Calculated properties

formula, case, theory, remark, bare-substrate work function [eV]
bare Al(111), "ordered monolayer of the thiol C11H24S (R-SH → RS* + ½ H2, R = undecyl), 4.84 molecules per nm², 1 per cell", r2SCAN+rVV10 on rev-vdW-DF2 geometries, not checked against measurements, 4.21
pristine Pt(111), "ordered monolayer of the carboxylic acid C12H24O3 (R-COOH → RCOO* + ½ H2, R = 11-hydroxyundecyl), 4.28 molecules/nm², 2 per cell", optB88-vdW on rev-vdW-DF2 geometries, not checked against measurements; noisy by about 0.05 eV, 5.99
pristine Ta(110), "ordered monolayer of the carboxylic acid C7H6O2 (R-COOH → RCOO* + ½ H2, R = phenyl), 3.72 molecules/nm², 2 per cell", rev-vdW-DF2, not checked against measurements, 5.00
pristine Ir(111), "ordered monolayer of the thiol C10H5F17S (R-SH → RS* + ½ H2, R = 1H,1H,2H,2H-perfluorodecyl), 2.62 molecules/nm², 1 per cell", r2SCAN+rVV10 on rev-vdW-DF2 geometries, not checked against measurements, 5.65
pristine Au(111), "ordered monolayer of the alcohol C12H26O (R-OH → RO* + ½ H2, R = dodecyl), 5.49 molecules/nm², 2 per cell", optB88-vdW on rev-vdW-DF2 geometries, not checked against measurements; noisy by about 0.05 eV; without the herringbone reconstruction, 5.49
bare Ag(111), "ordered monolayer of the phosphonic acid C12H27O3P (R-PO(OH)2 → RPO3* + H2, R = dodecyl), 4.63 molecules per nm², 1 per cell", optB88-vdW on rev-vdW-DF2 geometries, not checked against measurements; noisy by about 0.05 eV, 4.80
bare Ru(10-10), "ordered monolayer of the amine C12H27N (R-NH2 → RNH2*, R = dodecyl), 4.36 molecules per nm², 1 per cell", optB88-vdW on rev-vdW-DF2 geometries, not checked against measurements; noisy by about 0.05 eV, 5.05
"bare θ-TaN(0001), ending in Ta", "ordered monolayer of the phosphonic acid C8H19O3P (R-PO(OH)2 → RPO3H* + ½ H2, R = octyl), 4.48 molecules per nm², 1 per cell", rev-vdW-DF2, not checked against measurements, 5.31
clean RuAl(110) surface, "ordered monolayer of the phosphonic acid C6H7O3P (R-PO(OH)2 → RPO3* + H2, R = phenyl), 3.19 molecules/nm², 2 per cell", rev-vdW-DF2, not checked against measurements; r2SCAN+rVV10's magnetism here may be an artefact, 4.94
bare Cu(110), "ordered monolayer of the thiol C8H18S (R-SH → RS* + ½ H2, R = octyl), 5.58 molecules per nm², 1 per cell", optB88-vdW on rev-vdW-DF2 geometries, not checked against measurements; noisy by about 0.05 eV, 4.75
clean NiAl(110) surface, "ordered monolayer of the sulfonic acid C18H38O3S (R-SO3H → RSO3* + ½ H2, R = octadecyl), 3.46 molecules/nm², 2 per cell", optB88-vdW on rev-vdW-DF2 geometries, not checked against measurements; noisy by about 0.05 eV, 4.89